First-principles data

Within HSE, antifluorite Mg2Ge (space group Fm-3m) (+2% uniaxial strain along [001]) is found to have a calculated direct band gap of 1.647 eV, a median optical transition energy of 3.394 eV, a strain energy E_s of 2.976 meV atom⁻¹ and a stress along the uniaxial loading direction (positive for tension) of 2.312 GPa. In experiments on unstrained Mg2Ge (Fm-3m), the smallest direct gap is 1.64 eV.
Within GGA-PBEsol, SnTiPb₂O₆ (space group Fm-3m) is found to have a volume per atom of 12.8 Å³ per atom.
Within GGA-PBEsol, Ni₂MnAs (space group P4/mmm) ((001) in-plane biaxial strain of -2.4%) is found to have a lattice constant a of 3.485 Å, a cell parameter along the c axis of 3.720 Å, a D_calc of 9.086 g/cm³, a mean nearest-neighbour distance of 2.464 Å, a shortest Ni–X distance (X in the first shell) of 2.464 Å and a maximum first-shell bond length around nickel of 2.549 Å.
Ni₂Ir₃Fe (space group Cmmm) was studied in GGA-PBEsol, where its magnetization M equals 0.43 Bohr magnetons per atom.